Computed values

Q: What does Meep, on r2SCAN with the gap of G₀W₀@r2SCAN give for cubic TiOsIrAl (space group F-43m) (gap: G0W0, wavelength: 365, period: 100, width: 30, height: 150)?
A: The wire-grid PER at 365 nm is 49.9 dB and the transmission of the wire grid at 365 nm is 55 %.

Q: What does Meep, on r2SCAN give for rhombohedral Re2Os (space group R3m)?
A: The wire-grid PER at 365 nm is 44.0 dB and the transmission of the wire grid at 365 nm is 63 %.

Task: estimate the Meep, on r2SCAN+U with the gap of HSE06 result for tetragonal YCu2O4 (space group I41/a).
Answer: wire-grid PER at 365 nm 11.3 dB and transmission of the wire grid at 365 nm 78 %

Task: estimate the Meep, on r2SCAN result for trigonal TaNi2Te2 (space group P-3m1).
Answer: wire-grid PER at 365 nm 28.0 dB and transmission of the wire grid at 365 nm 65 %

Q: What does Meep, on r2SCAN+rVV10 give for PaOs3B (space group P-6m2)?
A: The wire-grid PER at 365 nm is 37.3 dB and the transmission of the wire grid at 365 nm is 65 %.

Task: estimate the Meep, on PBEsol result for tetragonal TaGeSb (space group P4/nmm) (gap: HSE06, wavelength: 365, period: 100, width: 30, height: 150).
Answer: wire-grid PER at 365 nm 49.3 dB and transmission of the wire grid at 365 nm 59 %

Q: What does Meep, on r2SCAN with the gap of HSE06 give for orthorhombic Bi2SnS4 (space group Pnma)?
A: The wire-grid PER at 365 nm is 64.7 dB and the transmission of the wire grid at 365 nm is 57 %.

Task: estimate the Meep, on r2SCAN result for hexagonal Hf5Ge3N (space group P63/mcm).
Answer: wire-grid PER at 365 nm 35.0 dB and transmission of the wire grid at 365 nm 64 %